First-principles data

With r²SCAN+SOC, we obtain for In4SbTe3 (No. 139) (remark: doubtful: it includes the strain energy of another functional's geometry) a formation energy of -0.33 eV per atom.
Calculations on CdZnS2 (Pmn21) with r²SCAN+D3(BJ)+SOC (remark: doubtful: it includes the strain energy of another functional's geometry) yield a formation energy of -0.92 eV per atom.
Calculations on Ag3Pd3Cd2 (No. 69) with PBEsol yield a formation energy of -0.22 eV per atom.
Calculations on GaAl2P3 (No. 36) with HSE06 yield a formation energy of -0.66 eV per atom.
Calculations on a sheet of TaSnSSe3 (No. 6) (1 layer) with r²SCAN+D3(BJ) yield a formation energy of -0.62 eV per atom.
With MACE-MPA-0 (machine-learned potential), we obtain for MgLa2SnO6 (No. 148) a formation energy of -2.95 eV per atom.
With PBEsol, we obtain for Li2HCl (No. 166) a formation energy of -1.07 eV per atom.
With PET-MAD-S 1.6 (machine-learned potential), we obtain for Ti3MoN2 (No. 12) a formation energy of -1.23 eV per atom.
With HSE06, we obtain for Ra2PbTeO6 (No. 225) a formation energy of -1.85 eV per atom.
With MACE-MPA-0 (machine-learned potential), we obtain for Ru4AuAl5 (No. 123) a formation energy of -0.65 eV per atom.
With OFR2, we obtain for Mo2CuAl3 (No. 194) (remark: doubtful: it includes the strain energy of another functional's geometry) a formation energy of -0.21 eV per atom.
With vdW-DF-cx, we obtain for Cu3Al4 (No. 166) (remark: doubtful: it includes the strain energy of another functional's geometry) a formation energy of -0.10 eV per atom.
Calculations on CaBi2O4 (C2/m) with SOGGA (remark: doubtful: it includes the strain energy of another functional's geometry) yield a formation energy of -1.76 eV per atom.
Calculations on InGa3Al4Sb8 (No. 5) with LDA (remark: doubtful: it includes the strain energy of another functional's geometry) yield a formation energy of -0.13 eV per atom.
Calculations on La8Si7Ge (No. 8) with PET-MAD-S 1.6 (machine-learned potential) yield a formation energy of -0.82 eV per atom.
With PET-MAD-S 1.6 (machine-learned potential), we obtain for Ta4Nb3VW4Mo4 (No. 38) a formation energy of -0.09 eV per atom.
With BEEF-vdW, we obtain for LaPd6Te2 (No. 107) (remark: doubtful: it includes the strain energy of another functional's geometry) a formation energy of -0.52 eV per atom.
With PET-OMAD-S (machine-learned potential), we obtain for In3Bi3Se7S (No. 160) a formation energy of -0.38 eV per atom.
With PET-MAD-S 1.6 (machine-learned potential), we obtain for RhPt3Cu12 (No. 123) a formation energy of -0.11 eV per atom.
With HSE06, we obtain for Mg2ZnN2 (No. 139) a formation energy of -0.46 eV per atom.
With HSE06, we obtain for Sr4SbTe2Cl (I4/mmm) a formation energy of -1.83 eV per atom.
Calculations on MgRhCoSi (No. 216) with PBEsol yield a formation energy of -0.55 eV per atom.
Calculations on Mg2PtS4 (No. 74) with MACE-MPA-0 (machine-learned potential) yield a formation energy of -0.84 eV per atom.
With r²SCAN+rVV10, we obtain for CaPb2Te3 (No. 71) a formation energy of -0.96 eV per atom.
With SevenNet-l3i5 (machine-learned potential), we obtain for Pb2Mg2As2O8ClF (No. 5) a formation energy of -1.73 eV per atom.
With vdW-DF-cx, we obtain for AgAu3Sb (No. 15) a formation energy of 0.05 eV per atom.
With HSE06, we obtain for Al2Ga3N3As2 (C2) a formation energy of -0.59 eV per atom.
Calculations on Ti2PdCu2 (No. 129) with HSE06 (remark: doubtful: it includes the strain energy of another functional's geometry) yield a formation energy of -0.34 eV per atom.
Calculations on ZrSnSe4 (P2/c) with LDA (remark: doubtful: it includes the strain energy of another functional's geometry) yield a formation energy of -0.77 eV per atom.
Calculations on NbMo2Pt (Ama2) with r²SCAN+SOC (remark: doubtful: it includes the strain energy of another functional's geometry) yield a formation energy of -0.24 eV per atom.
With HSE06, we obtain for Cu4Zn2SiGeS8 (No. 38) a formation energy of -0.63 eV per atom.
With TPSS, we obtain for Ca2ZrPt3Ge4 (No. 115) (remark: doubtful: it includes the strain energy of another functional's geometry) a formation energy of -0.75 eV per atom.